PW91 gives hexagonal Pb3Sn (P63/mmc) a density of states within about 0.2 eV of the Fermi level of 0.493 states/eV per atom.

DFT-PBE gives a two-dimensional crystal of monoclinic Nb4FeSe8 (C2/m) (1 layer) a density of states within about 0.2 eV of the Fermi level of 0.422 states/eV per atom.